beta-Sn (space group I4_1/amd), uniaxially strained by -2.4% along [100]
functional: HSE
remark: without LO-TO splitting
highest zone-center phonon frequency: 133 cm-1
expt.: Sn (β-Sn, I41/amd): highest zone-centre phonon = 126.6 cm⁻¹ (Γ5 mode, zero-pressure value of fit to pressure data, Raman spectroscopy)